Compound	Space group	Case	Method	μ(Ga) [Bohr magnetons]	Ω_rel [Å^3]	Shortest gallium-carbon distance [Å]	Shortest gallium-aluminum distance [Å]
vanadium aluminum carbide (V2AlC)	P6_3/mmc, no. 194	Ga on the vanadium site	r2SCAN	0	2.9	2.16	2.68